Calculated properties

Q: What does PET-OMAD-S (machine-learned potential) give for monoclinic Bi₂Sn₃Cd₃AsSb₃ (Cm, #8)?
A: The transverse wave speed cT in a polycrystalline solid is 1.325 km s⁻¹ and the θD from the mean sound velocity is 137.3 K.

Task: estimate the PET-OMat-S (machine-learned potential) result for Ca2IrPt3 (R-3m).
Answer: elastic stiffness constant C44 60.11 GPa, VRH Poisson's ratio 0.289, longitudinal wave speed cL in a polycrystal 4.245 km s⁻¹, transverse wave speed cT in a polycrystalline solid 2.312 km s⁻¹ and θD from the mean sound velocity 288.9 K

Q: What does r2SCAN+rVV10 give for trigonal WZrS₃Te (P3m1, #156)?
A: The mean atomic volume is 22.1 Å³ per atom.

Task: estimate the r2SCAN result for cubic AuRuNb₆ (Pm3̄, #200).
Answer: λep 0.488 and electron mean free path λ (300 K) 3.474 nm